Calculated properties

r2SCAN+rVV10 run on LiCdPSe4 (I-4) finished: m*_DOS (electrons) = 1.1 m0, effective conduction band density of states (300 K) = 3.1e+19 per cm³, energy separation between the two lowest conduction bands = 1.39 eV, hole mass = 0.92 m0, DOS effective mass m*_DOS (holes) = 1.4 m0, valence-band effective DOS at room temperature = 4e+19 per cm³